First-principles data

Q: What does PBEsol+U give for a neutral vacancy on the potassium sublattice in perovskite potassium nickel trifluoride (Pm-3m, no. 221) (calculated in a cell of 40 atoms)?
A: The calculated max. energy gap near EF is 4.498 eV and the calculated energy separation between the highest filled and lowest empty states is 0.000 eV.
In experiments on undoped KNiF3 (cubic perovskite, Pm-3m), the band gap is 6.2 eV (approximate value).

Task: estimate the HSE03 result for a neutral indium antisite on the scandium site (site 1 of 4) in YSc4InN6 (C2, no. 5) (calculated in a cell of 36 atoms).
Answer: calculated max. energy gap near EF 1.852 eV and calculated energy separation between the highest filled and lowest empty states 1.852 eV

Task: estimate the LDA result for aluminum incorporated on the indium sublattice in Sc3In2N5 (R-3m, no. 166) (1 out of 6).
Answer: calculated max. energy gap near EF 1.084 eV and calculated energy separation between the highest filled and lowest empty states 1.084 eV

Q: What does PBE+D3 give for Al2InN3 (Cmc2_1, no. 36)?
A: The calculated max. energy gap near EF is 2.161 eV and the calculated energy separation between the highest filled and lowest empty states is 2.161 eV.

Task: estimate the PBEsol result for Si substituting for Al in AlPO4 (I-4) (under -1.5% of biaxial strain in the (001) plane, 12.5% Si).
Answer: calculated max. energy gap near EF 5.569 eV and calculated energy separation between the highest filled and lowest empty states 0.000 eV
In experiments on undoped AlPO4 (phase not stated), the optical gap is 8.1 eV.

Q: What does HSE06@PBE give for Si substituting for Ge (site 1 of 2) in YGe2NbO8 (I-4) (1 in 4)?
A: The calculated max. energy gap near EF is 4.766 eV and the calculated energy separation between the highest filled and lowest empty states is 4.766 eV.

Q: What does PBE+D3 give for nitrogen incorporated on the oxygen sublattice (next to 2 Al, 1 Ga and 1 In) in InGaAl2O6 (Cm, no. 8) (1 out of 18)?
A: The calculated max. energy gap near EF is 1.995 eV and the calculated energy separation between the highest filled and lowest empty states is 0.620 eV.

Task: estimate the r²SCAN result for a neutral Si vacancy in ZrSiC2 (R3m) (64-atom cell).
Answer: calculated max. energy gap near EF 0.867 eV and calculated energy separation between the highest filled and lowest empty states 0.069 eV